[DFT-r2SCAN] SrLaMnN4 in P21/m, no. 11: highest longitudinal-optic (LO) polar mode frequency = 918 cm-1
[DFT-r2SCAN] KY2CuS4 in Cmcm: highest longitudinal-optic (LO) polar mode frequency = 341 cm-1